Computed values

The (110) facet of LaGaSb₂ (C222₁) (film thickness 8.5 Å) was studied in r2SCAN meta-GGA (remark: doubtful: it includes the strain energy of another functional's geometry), where its specific surface energy equals 0.9 J/m^2. GeSnSi₂O₈ (P2/m) was studied in PBE+D3, where its calculated E_g equals 2.0 eV. The (110) facet of TiN (film thickness 4.5 Å) was studied in GGA-PBE, where its calculated E_g equals 0.0 eV. Experiment gives bulk TiN (rock-salt (B1), Fm-3m) a band gap of 0 eV (a metal, no gap). The (11-20) facet of CrPtTe₂ (P-3m1) (film thickness 4.2 Å) was studied in WC, where its magnetic moment per atom equals 0.6 μB/atom.